Computed values

According to rev-vdW-DF2, tetragonal Ru$_2$CuAl$_2$ (space group I4mm) (remark: doubtful: it includes the strain energy of another functional's geometry) has a formation enthalpy of -0.3 eV atom⁻¹.
At the r²SCAN level, monoclinic SrSbO$_2$Br (space group P2$_1$/m) shows a formation enthalpy of -2.2 eV atom⁻¹.
At the GGA-PBEsol level, orthorhombic Ta$_2$Mo$_2$CoIrRh$_2$ (space group Pmmm) (SL with (m, n) = (1, 1)) shows a formation enthalpy of -0.3 eV atom⁻¹.
According to WC, tetragonal MnIrPt$_2$ (space group P4/mmm) (remark: not the ground state; doubtful: it includes the strain energy of another functional's geometry) has a formation enthalpy of -0.2 eV atom⁻¹.
According to r²SCAN, orthorhombic WRh (space group Pmma) has a formation enthalpy of -0.1 eV atom⁻¹.
At the OFR2 level, tetragonal Fe$_2$PtNi$_3$ (space group P4/mmm) (remark: doubtful: it includes the strain energy of another functional's geometry) shows a formation enthalpy of 0.0 eV atom⁻¹.
At the GGA-PBEsol level, tetragonal Fe$_6$Al$_2$N (space group P4/mmm) shows a formation enthalpy of -0.3 eV atom⁻¹.
At the PET-MAD-S 1.6 (machine-learned potential) level, Ba2PtCuBiSb (space group P3m1) (2 + 2 superlattice) shows a formation enthalpy of -0.9 eV atom⁻¹.
At the MS1 level, cubic W$_3$Au (space group Pm$\bar{3}$n) (remark: doubtful: it includes the strain energy of another functional's geometry) shows a formation enthalpy of 0.3 eV atom⁻¹.
At the GGA-PBEsol level, tetragonal MnRu$_2$Sb (space group P4/mmm) shows a formation enthalpy of 0.0 eV atom⁻¹.
At the vdW-DF3-opt1 level, rhombohedral WC$_2$ (space group R$\bar{3}$m) (remark: doubtful: it includes the strain energy of another functional's geometry) shows a formation enthalpy of 1.0 eV atom⁻¹.
At the GGA-PBEsol level, orthorhombic MoWBC$_2$ (space group Imm2) (SL with (m, n) = (1, 1)) shows a formation enthalpy of 0.2 eV atom⁻¹.
At the HSE level, rock-salt PbSe (space group Fm-3m) shows a formation enthalpy of -0.6 eV atom⁻¹. Experimentally, it has a formation enthalpy of -102.9 kJ/mol (298 K).
According to GGA-PBEsol, hexagonal ZrAuGa (space group P6$_3$/mmc) has a formation enthalpy of -0.6 eV atom⁻¹.
At the GGA-PBEsol level, trigonal AgAuIn$_4$ (space group P$\bar{3}$m1) (SL with (m, n) = (2, 2)) shows a formation enthalpy of 0.0 eV atom⁻¹.
At the PET-OMat-S (machine-learned potential) level, tetragonal U$_2$AsPS$_2$ (space group P4/nmm) (SL with (m, n) = (1, 1)) shows a formation enthalpy of -1.2 eV atom⁻¹.
At the DFT-LDA level, monoclinic Sr$_2$Fe$_2$As$_2$N (space group C2/m) shows a formation enthalpy of -0.9 eV atom⁻¹.
According to GGA-PBEsol, CoNi3Ge2 (space group P4mm) has a formation enthalpy of -0.3 eV atom⁻¹.
According to GGA-PBEsol, orthorhombic MgCdZn$_2$Se$_4$ (space group Pmm2) has a formation enthalpy of -0.8 eV atom⁻¹.
According to HSE, SrAgBi (space group P63mc) has a formation enthalpy of -0.7 eV atom⁻¹.
At the PET-OMat-S (machine-learned potential) level, tetragonal MnMoCo$_2$Ni$_4$ (space group P4/mmm) (SL with (m, n) = (1, 1)) shows a formation enthalpy of 0.0 eV atom⁻¹.
According to LAK, trigonal Pt$_2$In$_3$ (space group P$\bar{3}$m1) (remark: doubtful: it includes the strain energy of another functional's geometry) has a formation enthalpy of -0.6 eV atom⁻¹.
At the optPBE-vdW level, hexagonal Ga$_2$SeS (space group P6$_3$mc) (remark: doubtful: it includes the strain energy of another functional's geometry) shows a formation enthalpy of -0.6 eV atom⁻¹.
At the PET-MAD-S 1.6+D3(BJ) (machine-learned potential) level, orthorhombic KRbBr$_2$F$_2$ (space group Cmmm) (SL with (m, n) = (1, 1)) shows a formation enthalpy of -2.1 eV atom⁻¹.